Relaxed structures from a DFT study of an adlayer of cod on Al/Cu-terminated θ-CuAl2(101)

They can include metastable forms and reference structures, such as a clean host or a free molecule. Learned potentials proposed many of the starting structures, and made any amorphous part.

A slab (Al64C16Cu32H24), relaxed in rev-vdW-DF2 with the first 40 atoms held:
136
Lattice="14.366 0 0 -5.9777 13.0633 0 0 0 25" pbc="T T F"
Al 4.841 0.175 6
Al 9.481 1.808 6
Al -0.245 3.441 6
Al 4.395 5.074 6
Al 9.035 6.707 6
Al -0.691 8.339 6
Al 3.949 9.972 6
Al 8.589 11.605 6
Cu 0.677 1.055 6.348
Cu 5.317 2.688 6.348
Cu 9.958 4.321 6.348
Cu 0.232 5.954 6.348
Cu 4.872 7.587 6.348
Cu 9.512 9.22 6.348
Cu -0.214 10.852 6.348
Cu 4.426 12.485 6.348
Al 12.49 0.901 6.696
Al 2.764 2.534 6.696
Al 7.404 4.167 6.696
Al -2.322 5.8 6.696
Al 2.318 7.433 6.696
Al 6.958 9.066 6.696
Al -2.768 10.699 6.696
Al 1.872 12.332 6.696
Al 7.045 1.556 7.896
Al 11.685 3.189 7.896
Al 1.959 4.822 7.896
Al 6.599 6.455 7.896
Al -3.127 8.088 7.896
Al 1.513 9.721 7.896
Al 6.153 11.353 7.896
Al -3.573 12.986 7.896
Cu 4.492 1.402 8.244
Cu 9.132 3.035 8.244
Cu -0.594 4.668 8.244
Cu 4.046 6.301 8.244
Cu 8.686 7.934 8.244
Cu -1.04 9.567 8.244
Cu 3.6 11.2 8.244
Cu 8.24 12.833 8.244
Al 10.024 0.647 8.587
Al 0.31 2.271 8.598
Al 4.966 3.922 8.582
Al 9.603 5.539 8.597
Al -0.146 7.177 8.583
Al 4.507 8.807 8.584
Al 9.13 10.433 8.588
Al -0.608 12.083 8.584
Al 2.76 2.529 9.712
Al -2.813 10.661 9.746
Al 12.462 0.831 9.772
Al 7.397 4.111 9.779
Al -2.335 5.749 9.799
Al 2.303 7.391 9.75
Al 6.933 8.999 9.763
Al 1.841 12.278 9.759
Cu -1.459 3.341 10.13
Cu 3.197 5.017 10.129
Cu 2.749 9.89 10.145
Cu 3.614 0.103 10.192
Cu 8.253 1.716 10.154
Cu 7.843 6.624 10.15
Cu -1.893 8.263 10.168
Cu 7.376 11.52 10.15
Al 5.689 1.556 10.524
Al 10.357 3.107 10.49
Al 0.634 4.791 10.483
Al 5.286 6.421 10.51
Al 0.224 9.681 10.486
Al 4.826 11.306 10.505
Al -4.907 12.966 10.508
Al 9.993 8.006 10.572
Al 9.543 5.449 11.599
Al -0.145 7.109 11.57
Al 9.105 10.324 11.55
Al -0.613 12.021 11.58
Al 9.941 0.562 11.663
Al 0.238 2.251 11.65
Al 4.838 3.867 11.694
Al 4.438 8.733 11.664
Cu 7.419 0.345 12.046
Cu 12.07 1.931 12.04
Cu 2.313 3.682 11.996
Cu 6.989 5.238 12.04
Cu 1.923 8.521 12.042
Cu 6.551 10.123 12.031
Cu -2.618 6.826 12.136
Cu -3.22 11.76 12.082
Al 2.853 1.348 12.263
Al 11.998 4.381 12.335
Al 2.365 6.141 12.35
Al -2.048 9.574 12.295
Al 7.358 2.839 12.367
Al 6.961 7.736 12.364
Al 1.961 11.037 12.35
Al 6.47 12.612 12.356
C 2.698 0.427 14.124
C -2.169 7.357 14.097
C -3.445 12.013 14.11
C -1.956 8.85 14.186
H 8.752 11.83 14.165
H -1.229 6.83 14.32
H 1.734 0.92 14.364
H 0.188 8.787 14.519
H -2.561 11.511 14.522
H 10.085 7.177 14.627
H -2.85 9.326 14.633
H -4.748 10.375 14.676
C -4.727 11.479 14.726
H 4.751 0.405 14.834
H 4.028 2.021 14.804
H -0.517 10.386 14.756
H 11.03 5.702 14.868
C -0.693 9.307 14.936
C 3.815 0.96 15.03
C 11.068 6.802 14.967
C -4.891 11.941 16.205
H -5.135 13.016 16.205
C 3.443 0.863 16.535
C -3.126 7.171 16.469
C -0.739 9.089 16.469
H -3.315 8.251 16.588
H 8.612 11.415 16.642
H 2.479 1.384 16.673
C -0.702 7.653 16.92
H -1.644 9.588 16.854
H 0.12 9.625 16.908
H 10.465 6.641 17.047
C -1.755 6.825 16.966
C -3.648 11.69 17.005
H 4.191 1.44 17.102
C -2.608 12.533 17.102
H 0.275 7.266 17.229
H -1.598 5.794 17.303
H -3.562 10.704 17.477
H -1.723 12.191 17.649

A slab (Al64C16Cu32H24), relaxed in rev-vdW-DF2 with the first 40 atoms held:
136
Lattice="14.366 0 0 -5.9777 13.0633 0 0 0 25" pbc="T T F"
Al 4.841 0.175 6
Al 9.481 1.808 6
Al -0.245 3.441 6
Al 4.395 5.074 6
Al 9.035 6.707 6
Al -0.691 8.339 6
Al 3.949 9.972 6
Al 8.589 11.605 6
Cu 0.677 1.055 6.348
Cu 5.317 2.688 6.348
Cu 9.958 4.321 6.348
Cu 0.232 5.954 6.348
Cu 4.872 7.587 6.348
Cu 9.512 9.22 6.348
Cu -0.214 10.852 6.348
Cu 4.426 12.485 6.348
Al 12.49 0.901 6.696
Al 2.764 2.534 6.696
Al 7.404 4.167 6.696
Al -2.322 5.8 6.696
Al 2.318 7.433 6.696
Al 6.958 9.066 6.696
Al -2.768 10.699 6.696
Al 1.872 12.332 6.696
Al 7.045 1.556 7.896
Al 11.685 3.189 7.896
Al 1.959 4.822 7.896
Al 6.599 6.455 7.896
Al -3.127 8.088 7.896
Al 1.513 9.721 7.896
Al 6.153 11.353 7.896
Al -3.573 12.986 7.896
Cu 4.492 1.402 8.244
Cu 9.132 3.035 8.244
Cu -0.594 4.668 8.244
Cu 4.046 6.301 8.244
Cu 8.686 7.934 8.244
Cu -1.04 9.567 8.244
Cu 3.6 11.2 8.244
Cu 8.24 12.833 8.244
Al 10.037 0.639 8.599
Al 0.326 2.289 8.582
Al 4.965 3.907 8.598
Al 9.58 5.544 8.583
Al -0.132 7.174 8.585
Al 4.49 8.8 8.589
Al 9.119 10.45 8.581
Al -0.592 12.078 8.587
Al 12.488 0.896 9.712
Al 6.912 9.03 9.742
Al 2.757 2.479 9.779
Al 7.392 4.116 9.8
Al -2.336 5.757 9.751
Al 2.294 7.366 9.765
Al -2.798 10.645 9.758
Al 1.845 12.26 9.773
Cu 8.268 1.707 10.132
Cu -1.443 3.382 10.131
Cu -1.889 8.256 10.146
Cu 2.733 9.886 10.147
Cu 3.614 0.082 10.153
Cu 3.205 4.991 10.151
Cu 7.833 6.629 10.169
Cu 7.363 11.534 10.188
Al 5.716 1.473 10.49
Al 10.36 3.157 10.484
Al 0.647 4.787 10.509
Al 9.952 8.041 10.485
Al 0.188 9.673 10.507
Al 4.817 11.332 10.505
Al -4.928 12.989 10.523
Al 5.355 6.376 10.577
Al 4.465 8.698 11.548
Al 4.906 3.817 11.599
Al 9.581 5.474 11.575
Al 9.121 10.387 11.565
Al 9.96 0.618 11.655
Al 0.199 2.234 11.695
Al -0.2 7.099 11.664
Al -0.675 11.991 11.664
Cu 7.429 0.295 12.04
Cu 12.039 2.047 12
Cu 2.351 3.605 12.04
Cu -2.716 6.887 12.043
Cu 1.914 8.491 12.034
Cu -3.196 11.775 12.045
Cu 7.118 5.188 12.14
Cu 6.512 10.136 12.081
Al 7.355 2.743 12.336
Al 12.091 4.507 12.349
Al 7.685 7.95 12.285
Al 6.58 12.775 12.257
Al 2.721 1.207 12.366
Al 2.32 6.102 12.365
Al -2.675 9.404 12.35
Al 1.841 10.977 12.359
C 7.596 5.718 14.095
C 6.35 10.328 14.116
C 6.488 11.807 14.101
C 7.774 7.217 14.171
H 8.548 5.213 14.322
H 4.206 10.304 14.414
H 5.521 12.269 14.376
H 4.954 8.705 14.51
H 7.256 9.838 14.5
H 5.487 5.48 14.616
H 9.909 7.194 14.554
H 6.86 7.666 14.605
H 8.611 12.049 14.566
H 9.186 8.789 14.723
C 5.103 9.768 14.775
H 13.592 0.406 14.924
H 6.477 4.042 14.89
C 9.013 7.716 14.936
C 6.479 5.144 14.97
C 7.628 12.366 14.962
C 5.174 9.863 16.326
C 7.507 11.891 16.438
C 6.62 5.544 16.466
C 8.937 7.545 16.473
H 7.759 10.819 16.485
H 6.39 6.618 16.566
H 4.343 9.267 16.737
H 6.105 9.365 16.65
H 8.004 8.02 16.827
H 9.764 8.123 16.918
C 5.106 11.259 16.886
H 5.855 4.997 17.042
C 7.992 5.256 16.993
C 9.014 6.122 16.958
C 6.127 12.127 16.976
H 8.26 12.424 17.041
H 4.124 11.585 17.242
H 9.998 5.779 17.295
H 11.904 0.057 17.391
H 8.18 4.237 17.35

A slab (Al64C24Cu32H36), relaxed in rev-vdW-DF2 with the first 40 atoms held:
156
Lattice="14.366 0 0 -5.9777 13.0633 0 0 0 25" pbc="T T F"
Al 4.841 0.175 6
Al 9.481 1.808 6
Al -0.245 3.441 6
Al 4.395 5.074 6
Al 9.035 6.707 6
Al -0.691 8.339 6
Al 3.949 9.972 6
Al 8.589 11.605 6
Cu 0.677 1.055 6.348
Cu 5.317 2.688 6.348
Cu 9.958 4.321 6.348
Cu 0.232 5.954 6.348
Cu 4.872 7.587 6.348
Cu 9.512 9.22 6.348
Cu -0.214 10.852 6.348
Cu 4.426 12.485 6.348
Al 12.49 0.901 6.696
Al 2.764 2.534 6.696
Al 7.404 4.167 6.696
Al -2.322 5.8 6.696
Al 2.318 7.433 6.696
Al 6.958 9.066 6.696
Al -2.768 10.699 6.696
Al 1.872 12.332 6.696
Al 7.045 1.556 7.896
Al 11.685 3.189 7.896
Al 1.959 4.822 7.896
Al 6.599 6.455 7.896
Al -3.127 8.088 7.896
Al 1.513 9.721 7.896
Al 6.153 11.353 7.896
Al -3.573 12.986 7.896
Cu 4.492 1.402 8.244
Cu 9.132 3.035 8.244
Cu -0.594 4.668 8.244
Cu 4.046 6.301 8.244
Cu 8.686 7.934 8.244
Cu -1.04 9.567 8.244
Cu 3.6 11.2 8.244
Cu 8.24 12.833 8.244
Al 10.035 0.648 8.581
Al 0.295 2.265 8.582
Al 4.931 3.922 8.584
Al 9.596 5.54 8.588
Al -0.142 7.175 8.59
Al 4.529 8.819 8.581
Al 9.146 10.43 8.6
Al -0.588 12.077 8.579
Al 2.721 2.505 9.743
Al 2.312 7.427 9.7
Al 12.463 0.819 9.767
Al 7.385 4.106 9.773
Al -2.349 5.74 9.799
Al 6.951 9.001 9.786
Al -2.801 10.661 9.766
Al 1.857 12.287 9.754
Cu -1.46 3.341 10.137
Cu 2.768 9.911 10.123
Cu 7.394 11.512 10.149
Cu 3.646 0.102 10.157
Cu 8.276 1.715 10.152
Cu 3.178 5.005 10.189
Cu 7.831 6.619 10.154
Cu -1.892 8.247 10.159
Al 5.758 1.532 10.476
Al 10.361 3.104 10.483
Al 0.642 4.762 10.51
Al 5.261 6.447 10.527
Al 0.23 9.7 10.452
Al 4.85 11.304 10.507
Al -4.841 12.929 10.534
Al 9.984 8.011 10.581
Al -0.119 7.128 11.548
Al 0.272 2.167 11.557
Al 4.915 3.864 11.604
Al 9.533 5.443 11.595
Al 9.134 10.344 11.588
Al -0.581 12.019 11.568
Al 9.964 0.552 11.67
Al 4.416 8.758 11.7
Cu 12.085 1.923 12.033
Cu 6.996 5.236 12.047
Cu 1.896 8.592 11.993
Cu 6.566 10.123 12.048
Cu 7.447 0.351 12.051
Cu 2.32 3.611 12.091
Cu -2.631 6.83 12.128
Cu -3.141 11.767 12.075
Al 3.479 1.422 12.267
Al 11.961 4.376 12.338
Al 2.529 6.275 12.262
Al -2.033 9.539 12.297
Al 7.455 2.851 12.377
Al 6.933 7.726 12.382
Al 2.005 11.055 12.352
Al 6.509 12.607 12.37
C 3.345 0.634 14.139
H -0.073 3.861 14.119
C 2.102 3.943 14.115
C 2.328 5.416 14.136
C -2.319 7.391 14.103
C -3.084 12.261 14.072
C -1.989 8.861 14.207
H -5.245 12.489 14.246
H 1.382 5.945 14.373
H -1.432 6.795 14.367
H 2.514 1.266 14.505
H 9.909 7.384 14.541
H -2.297 11.605 14.468
H 2.955 3.406 14.552
H 0.132 8.596 14.579
H -2.846 9.414 14.642
H 5.389 0.174 14.713
H 0.707 2.376 14.676
C 0.782 3.478 14.71
H -4.642 10.895 14.716
H 5.009 1.893 14.792
H 10.719 5.835 14.817
H 3.722 6.952 14.822
H -0.423 10.251 14.816
C -4.413 11.975 14.763
H 4.361 5.303 14.892
C 10.843 6.928 14.919
C 4.593 0.888 14.995
C -0.706 9.195 14.983
C 3.45 5.906 15.059
H 0.399 5.059 16.143
C 0.595 3.976 16.174
H 1.566 0.48 16.27
C -4.411 12.44 16.25
C 10.985 7.287 16.428
C 4.312 0.8 16.518
H -3.478 8.38 16.537
C -0.813 8.976 16.514
H -0.307 3.499 16.591
C 3.04 5.855 16.554
H 3.506 1.518 16.741
H 2.104 6.432 16.657
H -5.35 12.109 16.722
H -1.672 9.566 16.872
H 5.208 1.168 17.046
C 1.793 3.687 17.028
C -2.071 6.824 16.987
H 10.143 6.831 16.974
C -0.942 7.549 16.978
H 0.083 9.421 16.978
C -3.223 11.911 16.995
C 2.87 4.48 17.148
H 3.804 6.399 17.132
C -2.02 12.502 17.058
H -2.025 5.791 17.349
H -0.028 7.079 17.357
H -3.338 10.92 17.449
H 1.81 2.715 17.534
H -1.212 11.961 17.561
H 3.713 4.108 17.74

A slab (Al64C24Cu32H36), relaxed in rev-vdW-DF2 with the first 40 atoms held:
156
Lattice="14.366 0 0 -5.9777 13.0633 0 0 0 25" pbc="T T F"
Al 4.841 0.175 6
Al 9.481 1.808 6
Al -0.245 3.441 6
Al 4.395 5.074 6
Al 9.035 6.707 6
Al -0.691 8.339 6
Al 3.949 9.972 6
Al 8.589 11.605 6
Cu 0.677 1.055 6.348
Cu 5.317 2.688 6.348
Cu 9.958 4.321 6.348
Cu 0.232 5.954 6.348
Cu 4.872 7.587 6.348
Cu 9.512 9.22 6.348
Cu -0.214 10.852 6.348
Cu 4.426 12.485 6.348
Al 12.49 0.901 6.696
Al 2.764 2.534 6.696
Al 7.404 4.167 6.696
Al -2.322 5.8 6.696
Al 2.318 7.433 6.696
Al 6.958 9.066 6.696
Al -2.768 10.699 6.696
Al 1.872 12.332 6.696
Al 7.045 1.556 7.896
Al 11.685 3.189 7.896
Al 1.959 4.822 7.896
Al 6.599 6.455 7.896
Al -3.127 8.088 7.896
Al 1.513 9.721 7.896
Al 6.153 11.353 7.896
Al -3.573 12.986 7.896
Cu 4.492 1.402 8.244
Cu 9.132 3.035 8.244
Cu -0.594 4.668 8.244
Cu 4.046 6.301 8.244
Cu 8.686 7.934 8.244
Cu -1.04 9.567 8.244
Cu 3.6 11.2 8.244
Cu 8.24 12.833 8.244
Al 10.017 0.643 8.582
Al 0.323 2.29 8.578
Al 4.971 3.905 8.611
Al 9.591 5.55 8.582
Al -0.141 7.168 8.584
Al 4.485 8.795 8.575
Al 9.12 10.456 8.581
Al -0.591 12.076 8.578
Al 12.478 0.904 9.7
Al 6.912 9.039 9.733
Al 2.746 2.474 9.786
Al 7.409 4.135 9.778
Al -2.332 5.765 9.758
Al 2.289 7.36 9.779
Al -2.805 10.637 9.76
Al 1.844 12.266 9.764
Cu 3.59 0.084 10.143
Cu -1.441 3.393 10.122
Cu 2.741 9.877 10.135
Cu 8.255 1.695 10.177
Cu 3.202 4.987 10.152
Cu 7.836 6.619 10.168
Cu -1.894 8.256 10.15
Cu 7.366 11.542 10.186
Al 5.711 1.432 10.484
Al 10.348 3.187 10.488
Al 0.649 4.787 10.506
Al 9.945 8.049 10.488
Al 0.209 9.607 10.472
Al 4.836 11.296 10.499
Al -4.936 12.987 10.527
Al 5.358 6.36 10.568
Al 10.065 0.604 11.502
Al 4.471 8.684 11.536
Al -0.702 11.928 11.528
Al 4.89 3.81 11.601
Al 9.579 5.49 11.591
Al 9.097 10.388 11.589
Al 0.198 2.244 11.69
Al -0.204 7.091 11.665
Cu 12.052 2.069 11.986
Cu 2.347 3.596 12.045
Cu 7.471 0.266 12.132
Cu -2.719 6.893 12.051
Cu 1.924 8.466 12.053
Cu 6.501 10.146 12.073
Cu -3.208 11.772 12.05
Al 7.352 2.788 12.243
Cu 7.102 5.2 12.166
Al 7.588 7.939 12.245
Al 1.8 10.911 12.285
Al 6.68 12.808 12.259
Al 2.693 1.193 12.386
Al 12.084 4.514 12.353
Al 2.306 6.081 12.379
Al -2.726 9.394 12.362
C 7.435 1.54 14.063
C 7.482 5.816 14.127
C 6.301 10.475 14.099
C 6.456 11.959 14.125
C 7.484 0.065 14.161
C 7.661 7.316 14.157
H 4.144 10.472 14.298
H 5.479 12.428 14.348
H 6.434 1.894 14.367
H 9.548 1.994 14.386
H 8.433 5.329 14.394
H 4.867 8.869 14.434
H 7.183 9.968 14.516
H 2.496 12.758 14.47
H 5.367 5.618 14.618
H 9.788 7.29 14.58
H 6.745 7.787 14.562
H 9.087 8.903 14.617
H 0.362 11.341 14.626
H -0.596 12.829 14.582
C 5.018 9.93 14.708
H 8.539 12.186 14.742
C 8.568 2.238 14.836
H 8.462 3.333 14.779
C 8.893 7.851 14.903
C 0.383 12.416 14.887
H 13.503 0.546 15.034
H 6.328 4.186 14.986
C 6.348 5.289 15.007
C 7.533 12.505 15.07
C 8.579 1.798 16.33
C 4.992 10.014 16.261
H 8.984 0.775 16.387
C 8.78 7.798 16.445
C 0.552 12.527 16.426
C 6.458 5.771 16.486
H 6.21 6.845 16.519
C 7.315 12.026 16.533
H 4.134 9.418 16.613
H 5.898 9.509 16.64
H 7.554 10.951 16.587
H 7.839 8.298 16.738
H 1.56 12.154 16.682
C 4.894 11.403 16.835
H 9.283 2.45 16.874
H 9.599 8.402 16.871
H -0.165 11.836 16.896
C 6.323 0.85 16.973
C 7.214 1.853 16.954
C 8.834 6.414 17.031
C 5.908 12.267 16.992
H 5.685 5.249 17.075
C 7.816 5.543 17.079
H 3.895 11.72 17.154
H 8.033 12.549 17.185
H 11.666 0.192 17.412
H 5.338 1.051 17.407
H 6.899 2.813 17.371
H 9.799 6.101 17.444
H 8.005 4.566 17.533

A slab (Al64C24Cu32H36), relaxed in rev-vdW-DF2 with the first 40 atoms held:
156
Lattice="14.366 0 0 -5.9777 13.0633 0 0 0 25" pbc="T T F"
Al 4.841 0.175 6
Al 9.481 1.808 6
Al -0.245 3.441 6
Al 4.395 5.074 6
Al 9.035 6.707 6
Al -0.691 8.339 6
Al 3.949 9.972 6
Al 8.589 11.605 6
Cu 0.677 1.055 6.348
Cu 5.317 2.688 6.348
Cu 9.958 4.321 6.348
Cu 0.232 5.954 6.348
Cu 4.872 7.587 6.348
Cu 9.512 9.22 6.348
Cu -0.214 10.852 6.348
Cu 4.426 12.485 6.348
Al 12.49 0.901 6.696
Al 2.764 2.534 6.696
Al 7.404 4.167 6.696
Al -2.322 5.8 6.696
Al 2.318 7.433 6.696
Al 6.958 9.066 6.696
Al -2.768 10.699 6.696
Al 1.872 12.332 6.696
Al 7.045 1.556 7.896
Al 11.685 3.189 7.896
Al 1.959 4.822 7.896
Al 6.599 6.455 7.896
Al -3.127 8.088 7.896
Al 1.513 9.721 7.896
Al 6.153 11.353 7.896
Al -3.573 12.986 7.896
Cu 4.492 1.402 8.244
Cu 9.132 3.035 8.244
Cu -0.594 4.668 8.244
Cu 4.046 6.301 8.244
Cu 8.686 7.934 8.244
Cu -1.04 9.567 8.244
Cu 3.6 11.2 8.244
Cu 8.24 12.833 8.244
Al 10.029 0.644 8.592
Al 0.333 2.287 8.58
Al 4.951 3.9 8.599
Al 9.584 5.546 8.581
Al -0.14 7.179 8.581
Al 4.488 8.795 8.583
Al 9.125 10.456 8.583
Al -0.577 12.071 8.588
Al 12.484 0.896 9.701
Al 6.913 9.043 9.741
Al 2.755 2.468 9.785
Al 7.372 4.134 9.76
Al -2.338 5.757 9.754
Al 2.29 7.351 9.769
Al -2.788 10.636 9.773
Al 1.844 12.271 9.796
Cu -1.431 3.381 10.121
Cu 2.731 9.872 10.132
Cu 3.635 0.086 10.154
Cu 8.276 1.719 10.164
Cu 3.197 4.981 10.151
Cu 7.836 6.636 10.156
Cu -1.898 8.247 10.153
Cu 7.37 11.542 10.19
Al 10.385 3.176 10.463
Al 0.651 4.773 10.506
Al 5.321 6.409 10.531
Al 9.948 8.059 10.479
Al 0.189 9.635 10.484
Al 4.833 11.297 10.51
Al -4.913 12.981 10.527
Al 5.786 1.471 10.581
Al 10.049 0.598 11.545
Al 4.937 3.811 11.579
Al 9.577 5.485 11.584
Al 4.459 8.71 11.563
Al 9.106 10.393 11.595
Al -0.64 11.969 11.597
Al 0.217 2.227 11.698
Al -0.214 7.083 11.67
Cu 12.062 2.065 11.99
Cu 2.368 3.589 12.045
Cu 1.912 8.452 12.036
Cu -3.179 11.766 12.046
Cu 7.533 0.291 12.124
Cu 7.015 5.246 12.068
Cu -2.733 6.884 12.053
Cu 6.508 10.153 12.088
Al 8.028 2.996 12.311
Al 12.174 4.527 12.347
Al 7.65 7.956 12.26
Al 1.807 10.902 12.335
Al 6.714 12.815 12.268
Al 2.737 1.193 12.383
Al 2.301 6.072 12.371
Al -2.726 9.381 12.38
C 7.889 0.809 14.108
C 7.022 5.737 14.064
C 7.461 7.176 14.132
C 6.351 10.47 14.119
C 6.589 11.943 14.136
C 8.152 2.293 14.212
H 4.854 5.949 14.157
H 8.808 0.237 14.32
H 10.334 2.402 14.311
H 4.209 10.626 14.392
H 5.657 12.46 14.434
H 7.798 5.082 14.484
H 6.608 7.801 14.457
H 4.81 8.97 14.496
H 7.211 9.915 14.523
H 8.72 12.038 14.611
H 0.45 12.34 14.63
H 7.293 2.783 14.709
H 5.456 4.366 14.672
C 5.672 5.449 14.711
H 9.482 6.738 14.793
H 9.096 8.457 14.825
C 5.052 10.015 14.767
H 5.858 0.933 14.867
C 9.457 2.677 14.927
C 6.744 0.279 14.968
H 13.794 0.449 14.996
C 8.674 7.454 15.032
C 7.758 12.408 15.011
H 9.502 3.775 15.051
H 9.786 0.911 16.139
C 5.615 5.935 16.189
H 5.601 7.037 16.198
C 9.621 1.987 16.309
C 5.1 10.091 16.321
C 7.138 0.141 16.466
C 8.336 7.386 16.544
H 7.77 10.82 16.495
C 7.606 11.91 16.477
H 2.077 12.59 16.505
H 4.664 5.597 16.633
H 7.51 8.094 16.734
H 5.971 9.501 16.657
H 4.207 9.573 16.708
H 10.537 2.377 16.782
C 5.161 11.472 16.92
C 6.782 5.419 16.973
C 6.254 12.244 17.032
H 0.372 12.616 16.965
C 7.975 6.024 17.078
H 9.205 7.771 17.103
H 8.403 12.365 17.087
C 7.339 1.426 17.223
C 8.435 2.199 17.197
H 4.217 11.867 17.311
H 6.67 4.418 17.399
H 12.119 0.17 17.488
H 8.777 5.491 17.601
H 8.444 3.104 17.811
H 6.505 1.74 17.861

A slab (Al64C24Cu32H36), relaxed in rev-vdW-DF2 with the first 40 atoms held:
156
Lattice="14.366 0 0 -5.9777 13.0633 0 0 0 25" pbc="T T F"
Al 4.841 0.175 6
Al 9.481 1.808 6
Al -0.245 3.441 6
Al 4.395 5.074 6
Al 9.035 6.707 6
Al -0.691 8.339 6
Al 3.949 9.972 6
Al 8.589 11.605 6
Cu 0.677 1.055 6.348
Cu 5.317 2.688 6.348
Cu 9.958 4.321 6.348
Cu 0.232 5.954 6.348
Cu 4.872 7.587 6.348
Cu 9.512 9.22 6.348
Cu -0.214 10.852 6.348
Cu 4.426 12.485 6.348
Al 12.49 0.901 6.696
Al 2.764 2.534 6.696
Al 7.404 4.167 6.696
Al -2.322 5.8 6.696
Al 2.318 7.433 6.696
Al 6.958 9.066 6.696
Al -2.768 10.699 6.696
Al 1.872 12.332 6.696
Al 7.045 1.556 7.896
Al 11.685 3.189 7.896
Al 1.959 4.822 7.896
Al 6.599 6.455 7.896
Al -3.127 8.088 7.896
Al 1.513 9.721 7.896
Al 6.153 11.353 7.896
Al -3.573 12.986 7.896
Cu 4.492 1.402 8.244
Cu 9.132 3.035 8.244
Cu -0.594 4.668 8.244
Cu 4.046 6.301 8.244
Cu 8.686 7.934 8.244
Cu -1.04 9.567 8.244
Cu 3.6 11.2 8.244
Cu 8.24 12.833 8.244
Al 10.004 0.656 8.599
Al 0.313 2.266 8.598
Al 4.982 3.917 8.608
Al 9.613 5.547 8.595
Al -0.159 7.179 8.577
Al 4.498 8.805 8.581
Al 9.116 10.437 8.586
Al -0.592 12.081 8.591
Al 2.761 2.511 9.713
Al 2.302 7.364 9.745
Al -2.821 10.648 9.746
Al 12.457 0.838 9.751
Al 7.424 4.143 9.758
Al -2.336 5.753 9.795
Al 6.925 9.021 9.758
Al 1.861 12.263 9.789
Cu -1.47 3.339 10.122
Cu 3.199 5.001 10.123
Cu 7.842 6.654 10.13
Cu 2.74 9.871 10.14
Cu 3.629 0.092 10.195
Cu 8.235 1.721 10.208
Cu -1.905 8.258 10.171
Cu 7.339 11.537 10.152
Al 0.215 9.62 10.437
Al 5.71 1.532 10.546
Al 10.326 3.086 10.529
Al 0.633 4.76 10.477
Al 5.274 6.469 10.475
Al -4.907 12.951 10.505
Al 9.984 8.021 10.578
Al 4.743 11.387 10.575
Al -0.593 11.989 11.539
Al 0.235 2.233 11.646
Al 9.523 5.464 11.597
Al -0.171 7.064 11.572
Al 9.064 10.325 11.556
Al 4.828 3.896 11.701
Al 4.425 8.761 11.665
Al 9.908 0.636 11.845
Cu 12.09 1.951 12.034
Cu 2.311 3.652 11.987
Cu 6.947 5.322 11.988
Cu 1.914 8.424 12.025
Cu 6.515 10.152 12.027
Cu 7.533 0.185 12.108
Cu -2.628 6.835 12.144
Cu -3.229 11.728 12.071
Al 2.837 1.321 12.256
Al 7.343 2.955 12.318
Al 11.996 4.396 12.313
Al -1.991 9.574 12.302
Al 6.46 12.64 12.345
Al 2.348 6.078 12.358
Al 6.953 7.777 12.363
Al 1.769 10.832 12.361
H 9.687 1.482 13.735
C 8.724 0.906 13.781
C 2.728 0.411 14.117
C 7.651 1.965 14.066
C -2.1 7.365 14.091
C -3.429 11.994 14.097
C -1.891 8.859 14.194
H 8.769 11.825 14.206
H 6.689 1.46 14.276
H 9.621 3.91 14.325
H -1.152 6.842 14.293
H 1.777 0.91 14.39
H 0.251 8.807 14.526
H -2.542 11.488 14.5
H 3.748 12.183 14.491
H -2.789 9.326 14.643
H 10.164 7.134 14.65
H -4.727 10.367 14.7
C -4.699 11.471 14.745
H 4.788 0.34 14.783
H 4.106 1.977 14.767
H -0.465 10.397 14.785
C 2.963 12.883 14.837
H 11.154 5.687 14.87
H 2.042 12.282 14.948
C 3.872 0.922 14.999
C 11.162 6.785 14.976
C -0.633 9.315 14.953
H 7.235 3.817 15.115
C 7.915 2.954 15.236
C 9.339 3.502 15.322
C 10.469 2.618 15.78
H 11.436 3.137 15.78
H 9.33 4.394 15.977
C 9.342 0.363 16.235
C 10.488 1.337 16.183
H 7.633 2.497 16.199
C -4.824 11.937 16.227
H -5.055 13.015 16.23
C 3.541 0.833 16.514
H 11.468 0.928 16.453
C -3.026 7.144 16.479
C -0.663 9.08 16.484
H -3.222 8.222 16.608
H 8.459 0.812 16.709
H 2.592 1.372 16.678
H 8.682 11.423 16.685
C -0.605 7.639 16.917
H -1.569 9.565 16.884
H 0.195 9.619 16.92
H 3.645 12.567 16.864
C -1.651 6.801 16.963
C -3.569 11.672 17.002
H 4.315 1.397 17.06
H 10.571 6.605 17.058
C -2.518 12.504 17.083
H 0.378 7.259 17.212
H -1.485 5.767 17.286
H -3.485 10.686 17.471
H -1.627 12.151 17.613
